First-principles data

TaGeSi (P3212), (11-20) surface by DFT-r2SCAN => work function 4.3 eV
tetragonal Cu2Hf (001) surface (I4/mmm, tetragonal) by DFT-r2SCAN => work function 4.8 eV
orthorhombic GaNiLu (201) surface (Pnma, orthorhombic), spin-unpolarized by DFT-r2SCAN => work function 3.7 eV
monoclinic In3Rh4Nd2 (31-2) surface (C2/m, monoclinic) by DFT-r2SCAN => work function 3.6 eV
monoclinic IrRh5Hf4 (11-2) surface (C2/m, monoclinic) by DFT-r2SCAN => work function 4.4 eV
tetragonal Au3Sc2Ca (001) surface (P4/mmm, tetragonal) by DFT-r2SCAN => work function 2.4 eV
hexagonal GaTi2 (10-12) surface (P63/mmc, hexagonal) by DFT-r2SCAN => work function 4.0 eV
orthorhombic Sn2IrCa (112) surface (Cmcm, orthorhombic) by DFT-r2SCAN => work function 3.9 eV
tetragonal MgLa4 (001) surface (I4/mmm, tetragonal) by r2SCAN+rVV10 => work function 2.8 eV
trigonal Rh2Mg3Li (11-20) surface (P-3m1, trigonal) by DFT-r2SCAN => work function 4.0 eV
Gd3B2N4 (Immm), (110) surface by DFT-r2SCAN => work function 2.7 eV
tetragonal Ti3B2 (111) surface (P4/mbm, tetragonal) by DFT-r2SCAN => work function 3.7 eV